Q: What does BEEF-vdW give for Ge₃Si₆C (Cm) (uniaxially strained by +3% along [001])?
A: The energy relative to the unstrained cell is 9.833 meV/atom and the uniaxial stress, positive in tension is 5.428 GPa.

Q: What does hybrid DFT (HSE06) give for Zr₂ScAg (Pmm2)?
A: The density of states within about 0.2 eV of the Fermi level is 1.163 states/eV per atom and the mean Fermi velocity is 2.278 10⁵ m/s.

Q: What does DFT-PBEsol give for CuGePS (R3m) (remark: without LO-TO splitting)?
A: The highest zone-center phonon is 397 cm-1.

Task: estimate the DFT (r2SCAN) result for SnCdPbS₃ (P3m1) (biaxial ε_∥ = -0.75%, (0001) plane).
Answer: theoretical band gap 0.54 eV

Task: estimate the DFT-PBEsol result for ordered Cd₀.₄Hg₀.₄Zn₀.₂Se (R3m) (biaxial ε_∥ = +2.4%, (101̄0) plane).
Answer: energy relative to the unstrained cell 7.034 meV/atom and mean in-plane stress, positive in tension 1.738 GPa

Task: estimate the MGGAC result for ScNaO₂ (R3̄m) (at 12 GPa).
Answer: density of states within about 0.2 eV of the Fermi level 0.709 states/eV per atom and mean Fermi velocity 1.927 10⁵ m/s

Q: What does DFT (r2SCAN) give for PdTe3Se2 (P2/m)?
A: The theoretical band gap is 0.00 eV.

Task: estimate the SOGGA result for ordered Cd₀.₇₅Hg₀.₂₅SbAs (R3m).
Answer: density of states within about 0.4 eV of the Fermi level 0.381 states/eV per atom

Q: What does DFT-PBEsol give for Ra2YMoO6 (Fm-3m) (+1.5% biaxial strain in the (001) plane)?
A: The density of states within about 0.2 eV of the Fermi level is 0.363 states/eV per atom, the energy relative to the unstrained cell is 6.450 meV/atom and the mean in-plane stress, positive in tension is 4.431 GPa.

Task: estimate the PET-OMat-S (machine-learned potential) result for ordered ZnSe₀.₁₂₅Te₀.₈₇₅ (P4̄m2).
Answer: shear modulus (Hill average) 20.55 GPa, Young's modulus (Hill average) 53.34 GPa, elastic constant C11 77.06 GPa, elastic constant C12 19.59 GPa, elastic constant C13 35.48 GPa and elastic constant C33 60.39 GPa

Task: estimate the DFT-PBEsol result for WZ indium(III) phosphide.
Answer: longitudinal speed of sound in a polycrystal 4.785 km/s, transverse speed of sound in a polycrystal 2.588 km/s and elastic Debye temperature 292.6 K
In the lab, InP (F-43m) shows a transverse speed of sound of 3.08 km/s. In the lab, InP (zincblende, F-43m) shows a longitudinal speed of sound of 5.13 km/s (300 K) and a Debye temperature of 420 K (273 K, calorimetric).

Q: What does SCAN0 give for In₂TlCsI₄ (P2/m) (uniaxially strained by +0.5% along [010])?
A: The theoretical band gap is 3.45 eV.

Q: What does DFT-PBEsol give for Al₂Si₂S₃O₃ (P1)?
A: The mean electronic relative permittivity is 5.493 and the long-wavelength refractive index (mean over directions) is 2.344.

Q: What does DFT-PBEsol give for NiRh₃Mo₂ (P6̄m2)?
A: The volume is 13.7 Å³/atom.

Q: What does hybrid DFT (HSE06) give for PtSnO₄ (Cmmm)?
A: The theoretical band gap is 1.41 eV.

Q: What does DFT (r2SCAN) give for WAlCN (P3m1)?
A: The formation energy is -0.34 eV/atom.

Q: What does PET-OMat-S (machine-learned potential) give for Cu₂AgMg (P4/mmm)?
A: The shear modulus (Hill average) is 34.40 GPa, the Young's modulus (Hill average) is 91.87 GPa, the elastic constant C11 is 116.7 GPa, the elastic constant C12 is 79.29 GPa, the elastic constant C13 is 82.01 GPa and the elastic constant C33 is 115.9 GPa.

Task: estimate the SevenNet-l3i5+D3(BJ) (machine-learned potential) result for ZnCaO₂ (Cmcm) (remark: without LO-TO splitting).
Answer: highest zone-center phonon 612 cm-1

Task: estimate the r2SCAN+D3(BJ) result for 1T-SnSe2 (P-3m1) (+4.5% shear strain between [11-20] and [1-100]) (remark: without LO-TO splitting).
Answer: highest zone-center phonon 252 cm-1

Task: estimate the DFT (r2SCAN) result for B₃AlP₃As (Amm2) (at 1.5 GPa).
Answer: lattice constant a 3.377 Å, lattice constant b 6.902 Å, lattice constant c 9.776 Å, density 3.312 g/cm³, mean distance to the nearest neighbour 2.062 Å and shortest distance from As to its first shell of neighbours 2.034 Å

Task: estimate the HISS result for ordered Hg₀.₇₅Zn₀.₂₅S (R3m).
Answer: volume 23.9 Å³/atom

Task: estimate the DFT-PBEsol result for ZnTi₂N (R3̄m).
Answer: formation energy -1.14 eV/atom

Q: What does r2SCAN+D3(BJ)-ATM give for Cd₃S₂Se (P6₃mc)?
A: The formation energy is -0.81 eV/atom.

Task: estimate the MACE-MPA-0 (machine-learned potential) result for SnAuNi₂ (Fm3̄m).
Answer: volume 14.8 Å³/atom